* ZrNbO4 (space group C2/m): HSE06 calculated least direct gap 1.70 eV, calculated band gap with spin-orbit coupling 1.40 eV
* ZrTiCrMn3 (space group P63mc), (0001) surface: r2SCAN surface energy 2.3 J/m2
* V2NbO6 (space group P2_1): r2SCAN+U largest atomic moment 1.47 μB, magnetisation 0.36 T, lead of parallel spins over the best other order 3 meV per magnetic atom
* CaNaAs (space group F-43m): a search for other structures (HSE06, from learned potentials' guesses) height above the crystal of the lowest other structure that a search finds -10 meV per atom
* Ca2SiO4 (C2S) (space group Fd-3m), (110) slab: r2SCAN ionization energy 4.6 eV
* Nb16CrAl7C8 (space group P-6m2): PBEsol volume 14 Å³/atom
* GaCuBi2O6 (space group R3): HSE06 net magnetic moment 0.0 μB/atom
* SnFe4Se3S2 (space group P4/nmm): r2SCAN+rVV10 formation energy -0.4 eV/atom